InAu2SbBi2 (R3m)
functional: DFT (PBEsol)
formation energy: -0.1 eV/atom

Y2O3, slab cut parallel to the (001) plane, approximately 13 Å thick, with Lu on the outermost Y sites
functional: r2SCAN meta-GGA
electron affinity: 1.6 eV

In2Pd4Ti3 (P-3m1, #164)
functional: MACE-MPA-0 (machine-learned potential)
bulk modulus: 123 GPa

SnAu2SrS4 (010) (I222, #23), 19.0 Å slab
functional: DFT (PBEsol)
ionization potential: 5.2 eV

O1-NiO2, Ni-site Be, sublattice concentration 1/9
functional: r²SCAN+D3(BJ)
net spin moment of the cell: 2 μB
largest spin moment on one atom: 0.290 μB

SnHgCu2Se3Te (Cm, #8)
functional: optPBE-vdW
density of states within about 0.4 eV of the Fermi level: 0.165 states/eV per atom

LaCa4Se5, slab cut parallel to the (001) plane, approx. thickness: 15 Å, orientation: {100} (parent cubic basis), substitution: Sr for outermost Ca
functional: HSEsol+SOC
density of states within about 0.2 eV of the Fermi level: 0.127 states/eV per atom

MgGaAs (C2), (100) surface, 11.1 Å film
functional: DFT (PBEsol)
electron affinity: 4.4 eV

InCuMgTe3 (010) (Cm, #8), 8.9 Å slab
functional: r2SCAN meta-GGA
ionization potential: 5.1 eV

InMgCa (100) (P4/nmm, #129), 4.4 Å slab
functional: DFT-LDA
density of states within about 0.2 eV of the Fermi level: 0.785 states/eV per atom

Cu4Ni4Pt (100) (I4/mmm, #139), 7.6 Å slab
functional: DFT (PBEsol)
work function: 4.5 eV

NbSrNO2 (Ima2, #46), N-site Ge, sublattice concentration 1/6
functional: PET-OMat-S (machine-learned potential)
substitution energy: 4.8 eV